First-principles data

La3Pd2Si2N3 (space group I4/mmm, No. 139), (1 0 0) face, 7.7 Å thick / r2SCAN+SOC / work function 2.87 eV
Y5Cu4Al (space group P4/mmm, No. 123), (1 1 0) face, 7.3 Å thick / GGA-PBEsol / work function 3.37 eV
Ni3Si4 (space group R-3m, No. 166), (10-11) face, 9.3 Å thick / r2SCAN meta-GGA / work function 4.96 eV
ZrTi2Te6 (space group P-31m, No. 162), isolated sheet, 2-layer / SCAN+rVV10 (remark: doubtful) / work function 4.99 eV
Ca2PtP, thin film exposing the (010) face, thickness t ≈ 9 Å (ordered-cell indices), Ba substitution at the outermost Ca sites / HISS / work function 2.48 eV
LaZnAl (space group C2/m, No. 12), (1 1 0) face, 11.8 Å thick / r2SCAN+SOC / work function 3.11 eV
ZrTeHI, Sb on the Te site (Sb(Te)) in a sheet, substitution level 1/9 / GGA-PBEsol (remark: doubtful) / work function 3.94 eV
α-CTa2, (11-20) face, 7.7 Å thick / GGA-PBEsol / work function 3.68 eV
Sr2Ca2Zn3 (space group R-3m, No. 166), (0001) face, 8.8 Å thick / GGA-PBEsol / work function 2.41 eV
Sn4Bi2P (space group R-3m, No. 166), (10-11) face, 3.7 Å thick / HSE06 hybrid DFT / work function 4.26 eV
WPd2 (space group Immm, No. 71), (1 0 0) face, 5.5 Å thick / r2SCAN+SOC / work function 4.71 eV
Y5ScCu4 (space group P4/mmm), (110) surface, 9.7 Å film / HISS / work function 3.12 eV
HfTa4Ir5 (space group P4/mmm, No. 123), (1 1 0) face, 8.1 Å thick / GGA-PBEsol / work function 4.57 eV
BaAgSi (space group P63/mmc), (11-20) surface, 10.9 Å film / MS0 / work function 3.00 eV
ScNb2B4 (space group Immm, No. 71), (0 1 0) face, 6.7 Å thick / r2SCAN+rVV10 / work function 4.32 eV
SnTe2 (tin ditelluride) (space group P-3m1, No. 164), (11-20) face, 10.7 Å thick / HSE06 hybrid DFT / work function 4.87 eV
LaZrCu (space group Cmcm, No. 63), (0 0 1) face, 4.9 Å thick / HSE06 hybrid DFT / work function 3.08 eV
TiWNi2Si2 (space group P21/m, No. 11), (0 1 0) face, 5.4 Å thick / HSE06 hybrid DFT / work function 4.89 eV
InSbSe2 (space group R-3m, No. 166), (11-20) face, 10.4 Å thick / DFT-LDA / work function 4.32 eV
VNiGa (space group P63/mmc, No. 194), (11-20) face, 8.2 Å thick / HSE06 hybrid DFT / work function 5.05 eV
TaPd (space group P4/mmm), (110) surface, 5.9 Å film / DFT-LDA / work function 4.64 eV
BaGdO2 (space group R-3m), (11-20) surface, 3.5 Å film / GGA-PBEsol / work function 2.69 eV
TaIrSi (space group Pnma, No. 62), (1 1 0) face, 6.5 Å thick / GGA-PBEsol / work function 4.56 eV
Ir2CoAl4 (space group R-3m, No. 166), (0001) face, 6.6 Å thick / GGA-PBEsol / work function 4.40 eV
CoNi4 (space group I4/m, No. 87), (0 0 1) face, 6.9 Å thick / r2SCAN meta-GGA / work function 4.78 eV
Co4PdNi (space group Amm2, No. 38), (0 1 0) face, 7.6 Å thick / HSE06 hybrid DFT / work function 4.26 eV
Hf2Co3Ge, thin film exposing the (10-10) face, thickness: approx. 9 Å, indexing: ordered cell / HSE06 hybrid DFT / work function 3.99 eV
AuSnAs, thin film exposing the (11-20) face, thickness t ≈ 8 Å (ordered-cell indices), Hg substitution at the outermost Au sites / GGA-PBEsol / work function 4.20 eV
Bi2Pd (space group Fm-3m, No. 225), (1 1 0) face, 7.2 Å thick / MGGAC / work function 4.36 eV
Ag2Al (space group P21/m, No. 11), (0 1 0) face, 10.4 Å thick / GGA-PBEsol / work function 4.22 eV
CaSb (space group P63/mmc, No. 194), (10-10) face, 8.2 Å thick / GGA-PBEsol / work function 3.02 eV
CaYPt2 (space group Fm-3m), (110) surface, 9.7 Å film / r2SCAN+SOC / work function 3.12 eV